bare Ru(0001), surface Ru atom (bonded to 9 Ru, and to F of the adsorbate; 0.1 Å above the adsorbate-free surface's top heavy atom; one of 7 alike) beside the adsorbed product of the step MoF6 → MoF5* + F*, coverage 0.99 per nm² | r²SCAN+rVV10 (remark: the product may have lower forms) | shortest bond length Ru-Ru 2.58 Å | longest bond length Ru-Ru 2.76 Å | bond length Ru-F (to the adsorbate) 2.16 Å